Calculated properties

According to hybrid DFT (HSE06), Ga4P3Sb in Amm2 has a V/N of 22 Å³/atom.
According to DFT (PBEsol), Zn2Hg2SeTe3 in P3m1 ((10-10) in-plane biaxial strain of -1.6%) has a strain-induced change in total energy of 3.531 meV per atom and a mean in-plane stress σ∥ (positive = tensile) of -1.223 GPa.
According to PET-MAD-S 1.6 (machine-learned potential), SrBeSbH in P3m1 (uniaxial [0001] strain of -3%) has a V/N of 19 Å³/atom.
At the hybrid DFT (HSE06) level, Fr2MoAuI6 in Fm-3m shows a density ρ of 6.167 g cm⁻³, an avg. NN distance rNN of 3.118 angstrom, a lattice constant a of 11.73 angstrom and an average Au-site bond length (6 nearest neighbors) of 3.033 angstrom.
According to MACE-MPA-0 (machine-learned potential), Sc6Sn2C in P-3m1 has a B0 of 57 GPa.
At the DFT (r2SCAN) level, BaSnF6 in R-3m (uniaxial [11-20] strain of +1%) (remark: without LO-TO splitting) shows a highest phonon wavenumber at q = 0 (without LO–TO splitting) of 584 cm⁻¹.
According to DFT (PBEsol), MnFePtGa in F-43m has an enthalpy of formation of -0.3 eV atom⁻¹.
According to DD-r²SCANH, Rb2CaMgAs2 in P-4m2 has a calculated minimum vertical band gap of 2.468 eV.